scission of SiHCl3* into SiHCl2* and Cl* on the (011) face of PtSi terminated by Si (axes b < a < c) / r2SCAN+rVV10//rev-vdW-DF2 (remark: not checked against measurements) / reaction energy (each species adsorbed separately) -1.63 eV
clean (0001) surface of ruthenium, reaction MoO2Cl2 → MoO2Cl* + Cl* at a full inhibitor layer of pyridine (bound by pyridine → pyridine*; 2.5 per nm²), less one molecule per cell,, 1.57 nm² periodic slab model / r2SCAN+rVV10 (remark: not checked against measurements) / reaction energy (from the separated reactants to the adsorbed products) -4.22 eV
bare Si(100) slab with buckled Si–Si dimers in p(2×2) periodicity, reaction Ge2H6 → GeH2(GeH3)* + H*, 1.18 nm² periodic slab model / rev-vdW-DF2//r2SCAN+rVV10 (remark: not checked against measurements) / reaction energy (from the separated reactants to the adsorbed products) -2.25 eV
clean C54-TiSi2(001), reaction Ru(acac)2(CO)2 → C12H13O6Ru* + H* (by C-H scission; Ru(acac)2(CO)2 = bis(acetylacetonato)dicarbonylruthenium), 1.57 nm² periodic slab model / optB88-vdW//r2SCAN+rVV10 (remark: not checked against measurements; the slab has a lower form) / reaction energy (from the separated reactants to the adsorbed products) -2.70 eV